First-principles data

crystal & symmetry & case & method & remark & result \\
\hline
wurtzite GaN & - & point defect Siᵢ, charge +4, no free-carrier scattering, 1e20 defects/cm³ & PBEsol (partly with r²SCAN force constants) + T-matrix and Boltzmann transport & the same calculation in r2SCAN missed its lab check on dopants that give free carriers; the defect's scattering is probably a little low & avg. phonon-defect scattering rate (ΔIFC only, f = 1 THz) 0.20 ns⁻¹; avg. phonon-defect scattering rate (ΔIFC only, f = 1.5 THz) 1.3 ns⁻¹; avg. phonon-defect scattering rate (ΔIFC only, f = 2 THz) 6.3 ns⁻¹; avg. phonon-defect scattering rate (ΔIFC only, f = 3 THz) 130 ns⁻¹; avg. phonon-defect scattering rate (ΔIFC only, f = 4 THz) 150 ns⁻¹; avg. phonon-defect scattering rate (ΔIFC only, f = 6 THz) 170 ns⁻¹ \\
Sc-substituted wurtzite GaN (16.7% of all cation sites) with neighboring c-plane cation layers filled one by one & - & stress-free, Ga40Sc8N48 cell & r²SCAN+rVV10 & - & mean basal-plane Born effective charge of Ga (⊥ c) 2.67 e; mean Z*∥(Ga), parallel to c 2.80 e; mean basal-plane Born effective charge of Sc (⊥ c) 3.12 e; mean Z*∥(Sc), parallel to c 3.06 e; mean basal-plane Born effective charge of N (⊥ c) -2.75 e; mean Z*∥(N), parallel to c -2.84 e \\
gaseous AlHI2 & - & name: hydridodiiodoaluminium & binary-encounter-Bethe (BEB) theory on Hartree-Fock orbitals with an ωB97M-V threshold & not checked against measurements & total electron ionization cross section at 10 eV 0.0609 Å²; total electron ionization cross section at 12 eV 1.20 Å²; total electron ionization cross section at 15 eV 3.95 Å²; total electron ionization cross section at 20 eV 7.69 Å²; total electron ionization cross section at 30 eV 11.6 Å²; total electron ionization cross section at 50 eV 13.7 Å² \\
Cu & Fm3̄m & substitutional Si on the Cu site at the 1/2⟨110⟩ edge dislocation, Burgers vector 1/2⟨110⟩, line along ⟨112⟩, glide plane (111), one defect per 8.7 Å of line & r²SCAN on PBEsol geometries & this method missed its lab check & segregation energy to the dislocation, sign chosen so that positive means attraction 0.14 eV \\
diamond cubic Si & Fd3̄m & B_Si-In_Si pair, charge 0, C3v symmetry, local vibrational mode: the only one, 2-fold degenerate & r²SCAN & the structure may be metastable in r2SCAN; the ground state's spin is unsure & KE(defect B)/KE(mode) 0.79; mode KE fraction on one Si (2.03 Å from defect B) 0.07; kinetic energy fraction of the mode localized on the larger contributor of the 2 Si neighbors at 2.04 Å from the defect B 0.07; squared amplitude of the normalised mass-weighted eigenvector on a Si atom 2.04 Å from the defect B, smaller of 2 such values 0.06 \\
cyclo[CCH₂CH₂CHCHCH₂CH₂CH]_ad + O_ad → cyclo[CCCH₂CH₂CHCHCH₂CH₂]_ad + OH_ad on the (0001) surface of Ru & - & - & RPBE//rev-vdW-DF2 & not checked against measurements & ΔE_rxn (species adsorbed separately) 0.12 eV \\
the gas-phase ion-pair formation e⁻ + SiBr3I → SiBr3⁺ + I⁻ + e⁻ & - & - & CCSD(T)//ωB97X-D3(BJ) & not checked against measurements & thermochemical threshold at 0 K 7.56 eV \\
clean monoclinic HfO₂(1̄11) surface & - & one impact of a neutral 25 eV Ar atom, incident along the normal, aimed at a point 0.1 Å from the highest atom, which is O, on a line that passes 0.10 Å from O at the top and 1.82 Å from Hf 0.9 Å below the top, slab at 0 K & r²SCAN molecular dynamics & one trajectory, not a mean & residual kinetic energy of the retained atoms when the run ends at 311 fs 6.69 eV; ΔPE at the last time step (311 fs) 11.45 eV; accumulated damping loss E_damp to the surrounding solid at the last time step (t = 311 fs) 6.73 eV \\
Cl segregant at the coincidence interface between Cu(111) and β-Si₃N₄(0001) & - & one solute atom per 0.50 nm², matched at 9:1 surface cells, rotated by 0°, Si3N4 strained by -0.3% and -0.3% & r²SCAN & not checked against measurements; an idealized interface, with no sites tried inside the Si3N4; the conductor would break within itself first; the fracture surfaces are metastable; includes a transfer of charge that parted faces wouldn't have & free-surface segregation energy, solute on the Si₃N₄ fracture surface, referenced to a substitutional site in bulk copper (negative if bound) -3.53 eV \\
the gas-phase reaction Sn(iPr)(NMe2)3 + H2O → Sn(NMe2)3(OH) + C3H8 & - & - & PBE0-D3(BJ) & not checked against measurements & reaction enthalpy ΔHr at T = 298 K -41.2 kJ/mol; ΔS(298 K, 1 bar) for the reaction 35 J/(mol K) \\
amorphous InGaZnO₄ generated with a cooling rate of 3 K/ps & - & O atom (bonded to 2 In, 1 Ga and 1 Zn at 1.93 to 2.27 Å), defect-free, quenched sample 5 & r²SCAN with semicore states & such values missed their lab check; a learned potential made the glass & ¹⁷O QCC (C_Q) -2.12 MHz \\
gas-phase dissociation GeH3(tBu) → GeH2(tBu) + H & - & - & PBE0-D3(BJ)//ωB97X-D3(BJ) & not checked against measurements & bond dissociation energy (BDE) at 0 K 3.45 eV \\